Simulation summary

Crystal; Space group; Functional; Incompressibility [GPa]
TiNbWAl5; No. 123; DFT-PBEsol; 138
Li2CuP; No. 194; PET-OMAD-S (machine-learned potential); 62